Calculations on rocksalt ZrC in Fm-3m, no. 225 with PBE yield a cell parameter a of 4.707 Å, a density ρ of 6.575 g/cc, an average distance from each atom to its closest neighbor of 2.354 Å and a mean bond length at the C site for 6-fold coordination of 2.354 Å. When it is measured, a = 4.694 Å and the density is 6.63 g/cm³ (298 K).